Crystal  System  Functional  Remark  Transition level above valence band of amorphous InGa3Zn2O8 (+4/+3) [eV]  Transition level above valence band of amorphous InGa3Zn2O8 (+3/+1) [eV]
near-interfacial V_O defect with one N atom added, a-Al₂O₃ on a-InGa₃Zn₂O₈  0.8 Å from interface 2 on the amorphous InGa₃Zn₂O₈ side  TASK  one site in one model; the glass itself may hold the carrier; includes a wider rearrangement of the stack; the same calculation in HSE06 missed its lab check  0.38  0.29